Crystal; Space group; Functional; Remark; Total magnetic moment per atom [μB per atom]
Cu7O4(AsO4)F4; Fdd2; r2SCAN meta-GGA; the magnetic order is undecided; 0.0
hafnium zirconium nitride Hf4Zr3N; P6_322, #182; GGA-PBEsol; -; 0.0
zinc manganese niobium oxide Zn2Mn2Nb2O9; P-3c1, #165; r2SCAN+U; -; 0.0
rubidium cerium mercury oxide RbCeHgO3; Imm2, #44; r2SCAN meta-GGA; the magnetic order is undecided; 0.0
lutetium zinc oxide Lu2ZnO4; Fddd, #70; r2SCAN meta-GGA; -; 0.0
Ru3Se5F2; P2_1/c, #14; r2SCAN+rVV10; -; 0.0
CrCo7Ga16 intermetallic; P4/mmm, #123; r2SCAN meta-GGA; -; 0.0
Fe24AsSe3S20; Cmm2; r2SCAN meta-GGA; -; 0.0
cubic AlN; F-43m, #216; r2SCAN+rVV10; -; 0.0
ordered HgTe0.5Se0.5; Cmmm, #65; r2SCAN+rVV10; -; 0.0
Ba2SrY2Cu2PtO10; C2/m, #12; r2SCAN+U; -; 0.0
TmY3Se3S3; I213; r2SCAN meta-GGA; 4f moments left out; 0.0
CaZnSn2 intermetallic; Cmc2_1, #36; r2SCAN meta-GGA; -; 0.0
palladium ruthenium molybdenum oxide PdRuMoO6; P1, #1; r2SCAN meta-GGA; -; 0.0
magnesium iridium oxide Mg2IrO4; C2/m, #12; r2SCAN meta-GGA; -; 0.0
Cr2SiBi; P4/nmm, #129; r2SCAN+rVV10; -; 0.1
strontium chromium fluoride SrCrF4; I4/mcm, #140; r2SCAN+U; the magnetic order is undecided; 0.7
iron titanium oxide Fe3TiO6; Cm, #8; r2SCAN+U; the magnetic order is undecided; 0.1
SrMg2Se4; Immm; r2SCAN+rVV10; -; 0.0
(BF3)(PF3); P2_1, #4; r2SCAN+rVV10; -; 0.0
lanthanum cobalt antimonide La2CoSb3; P4mm, #99; r2SCAN+rVV10; -; 0.0
MgTa2Mn; P4/nmm; r2SCAN meta-GGA; the magnetic order is undecided; 0.0
ZnPdV2O6; Cm; r2SCAN+U; the magnetic order is undecided; 0.0
LaFeN2; I-42d; r2SCAN meta-GGA; -; 0.0
Mn2O3; Pbca; r2SCAN+U; -; 1.6
platinum indium telluride PtIn2Te5; C2/m, #12; r2SCAN+rVV10; -; 0.0
Ba3ScRhBi4 intermetallic; I2_12_12_1, #24; r2SCAN meta-GGA; -; 0.0
bismuth nickel technetium oxide Bi2NiTcO6; R3, #146; r2SCAN+rVV10; -; 0.1
CaBi(PO4)Cl2; P-1, #2; r2SCAN meta-GGA; -; 0.0
ruthenium oxide Ru2O5; C2/c, #15; r2SCAN+U; -; 0.0
Zr3CoC; Cmcm; r2SCAN meta-GGA; the magnetic order is undecided; 0.0
yttrium bismuth iridium selenide YBiIrSe5; Pm, #6; r2SCAN+rVV10; the magnetic order is undecided; 0.0